LiBrO₃ in Pnma, orthorhombic by HSE06, on the structure from r2SCAN, of the electrons alone, at long wavelengths → HSE06 birefringence 0.176, n (HSE06) 1.743
NaSiC₂ in F4̄3m, cubic by HSE06, on the structure from r2SCAN, of the electrons alone, at long wavelengths → HSE06 birefringence 0.000, n (HSE06) 2.126
LiSbP₂O₇ in C2, monoclinic by HSE06, on the structure from r2SCAN, of the electrons alone, at long wavelengths → HSE06 birefringence 0.045, n (HSE06) 1.806
CaO2 in C2/c by HSE06, on the structure from r2SCAN, of the electrons alone, at long wavelengths → HSE06 birefringence 0.170, n (HSE06) 1.741; vs expt.: CaO2 (tetragonal, I4/mmm): refractive index 1.895 (at 589 nm)
Hf2O3Se in P21 by HSE06, on the structure from r2SCAN+rVV10, of the electrons alone, at long wavelengths → HSE06 birefringence 0.109, n (HSE06) 2.350
GeTe in Cmc2₁, orthorhombic by HSE06, on the structure from r2SCAN+D4, of the electrons alone, at long wavelengths → HSE06 birefringence 2.377, n (HSE06) 3.675; vs expt.: GeTe (R3m): refractive index 6 (polycrystal, 298 K, zero-frequency limit, electronic part only)
GdBiFe₂O₆ in P2₁/m, monoclinic by HSE06, on the structure from r2SCAN, of the electrons alone, at long wavelengths → HSE06 birefringence 0.047, n (HSE06) 2.441
BaSn₇S₈ in R3, rhombohedral by HSE06, on the structure from r2SCAN+rVV10, of the electrons alone, at long wavelengths → HSE06 birefringence 0.079, n (HSE06) 2.940
PtSiS in P2₁3, cubic by HSE06, on the structure from r2SCAN+rVV10, of the electrons alone, at long wavelengths → HSE06 birefringence 0.000, n (HSE06) 3.657
CsZnF₃ in P6₃/mmc, hexagonal by HSE06, on the structure from r2SCAN, of the electrons alone, at long wavelengths → HSE06 birefringence 0.001, n (HSE06) 1.566
CaSnTe₂ in P4/mmm, tetragonal by HSE06, on the structure from r2SCAN+rVV10, of the electrons alone, at long wavelengths → HSE06 birefringence 0.287, n (HSE06) 4.478
Ba2Zn2ClF7 in P21/m by HSE06, on the structure from r2SCAN, of the electrons alone, at long wavelengths → HSE06 birefringence 0.035, n (HSE06) 1.577